Simulation summary

crystal & space group & system & functional & remark & result \\
\hline
AlSb & F$\bar{4}$3m & neutral V$_{Al}$ defect, 32-atom cell & HSE06 hybrid DFT & - & total magnetic moment per cell 3 μB; max. atomic spin moment m$_s$ 0.227 μB \\
RbCsGeF$_6$ & F$\bar{4}$3m & neutral V$_{Cs}$ defect, 36-atom cell & DFT (PBE) & - & total magnetic moment per cell 1 μB; max. atomic spin moment m$_s$ 0.044 μB \\
Mg3NiF8 & P2/m & O substituting for F (site 2 of 4), 12.5% O & WC & - & total magnetic moment per cell 3 μB; max. atomic spin moment m$_s$ 1.780 μB \\
In$_{2}$GaAlN$_{4}$ & Pm & substitutional Cd on the Al site (CdAl), 1/4 substitution & AM05 & doubtful & total magnetic moment per cell 0.000 μB; max. atomic spin moment m$_s$ 0.000 μB \\
MoTe$_2$ & - & Sb$_{Te}$ defect in a sheet, 12.5% Sb & DFT (PBE) & doubtful: the moment doesn't fit the electron count, so bands are partly filled on this k-mesh & total magnetic moment per cell 0.750 μB; max. atomic spin moment m$_s$ 0.144 μB \\
RbCs$_3$Br$_2$I$_2$ & R$\bar{3}$m & neutral V$_{Br}$ defect, 32-atom cell & DFT-LDA & doubtful: the moment doesn't fit the electron count, so bands are partly filled on this k-mesh & total magnetic moment per cell 0.559 μB; max. atomic spin moment m$_s$ 0.071 μB \\
α-CoSO$_4$ & - & Cl$_{O}$ defect (1-fold site), 1 in 24 & DFT (PBEsol) & - & total magnetic moment per cell 17 μB; max. atomic spin moment m$_s$ 2.580 μB \\
rock-salt BaS & Fm$\bar{3}$m & neutral V$_{S}$ defect, 32-atom cell & DFT (PBEsol) & doubtful: the moment doesn't fit the electron count, so bands are partly filled on this k-mesh & total magnetic moment per cell 0.750 μB; max. atomic spin moment m$_s$ 0.015 μB \\
wurtzite AlN & - & neutral V$_{Al}$ defect, 36-atom cell & DFT (PBE) & - & total magnetic moment per cell 3.001 μB; max. atomic spin moment m$_s$ 0.417 μB \\
WMoSe4 & P-6m2 & neutral Se-on-W antisite, 24-atom cell & TPSS & - & total magnetic moment per cell 0.038 μB; max. atomic spin moment m$_s$ 0.019 μB \\
PtTe$_2$ & - & P$_{Te}$ defect in a sheet, 12.5% P & r2SCAN meta-GGA & - & total magnetic moment per cell 1 μB; max. atomic spin moment m$_s$ 0.194 μB \\
CaSr$_2$F$_6$ & P$\bar{3}$m1 & neutral H$_{i}$ defect, 36-atom cell & DFT-LDA & - & total magnetic moment per cell 1 μB \\
Al$_2$YSc$_2$N$_5$ & R$\bar{3}$m & C$_{N}$ defect (next to 3 Al and 3 Sc), 20% C & DFT (PBEsol) & doubtful & total magnetic moment per cell 0.272 μB; max. atomic spin moment m$_s$ 0.107 μB \\
tetragonal InTlSe$_2$ & - & Mg$_{Tl}$ defect, 25% Mg & DFT (PBEsol) & - & total magnetic moment per cell 0.944 μB; max. atomic spin moment m$_s$ 0.102 μB \\
Mo$_2$S$_2$SeTe & P3m1 & neutral V$_{Se}$ defect (site 2 of 2), 36-atom cell & vdW-DF2 & - & total magnetic moment per cell 0.032 μB; max. atomic spin moment m$_s$ 0.009 μB \\
AlBaBO$_3$F$_2$ & P$\bar{6}$2c & neutral V$_{Al}$ defect, 48-atom cell & DFT (PBEsol) & - & total magnetic moment per cell 3 μB; max. atomic spin moment m$_s$ 0.430 μB \\
M-TaYO$_4$ & C2/c & neutral V$_{Ta}$ defect, 24-atom cell & r2SCAN meta-GGA & - & total magnetic moment per cell 5 μB; max. atomic spin moment m$_s$ 1.031 μB \\
ZnMg$_3$O$_4$ & Pm$\bar{3}$m & In$_{Mg}$ defect, 1 in 12 & DFT (PBEsol) & doubtful & total magnetic moment per cell 0.330 μB; max. atomic spin moment m$_s$ 0.021 μB \\
CdCu$_2$O$_4$ & I4$_1$/amd & neutral V$_{Cd}$ defect, 28-atom cell & PBE+D3(BJ) & - & total magnetic moment per cell 2 μB; max. atomic spin moment m$_s$ 0.335 μB \\
TlSbO$_2$ & P4mm & Zn$_{Tl}$ defect, under -2.25% of biaxial strain in the (001) plane (on the ordered crystal's own axes), 12.5% Zn & optB88-vdW & - & total magnetic moment per cell 1 μB; max. atomic spin moment m$_s$ 0.314 μB \\
Ti$_2$MnMgO$_6$ & R3 & neutral Ti$_{Mn}$ defect, 40-atom cell & DFT (PBE) & - & total magnetic moment per cell 17 μB; max. atomic spin moment m$_s$ 4.310 μB \\
β-Zr$_2$N$_2$S & - & Sb$_{S}$ defect, 1 in 8 & r2SCAN0 & doubtful & total magnetic moment per cell 0.000 μB; max. atomic spin moment m$_s$ 0.000 μB \\
cubic ZnTe & - & Al$_{Zn}$ defect, 1 in 16 & DFT (PBE) & doubtful & total magnetic moment per cell 0.125 μB; max. atomic spin moment m$_s$ 0.011 μB \\
HgCdSe$_2$ & P3m1 & neutral V$_{Hg}$ defect, 36-atom cell & r2SCAN0 & - & total magnetic moment per cell 2 μB; max. atomic spin moment m$_s$ 0.182 μB \\